Calculated properties

r2SCAN+rVV10 run on Cs3AcO3 (No. 74) finished: field gradient Vzz (Ac) = 69.0 ×10²¹ V/m², field gradient's asymmetry (Ac) = 0.79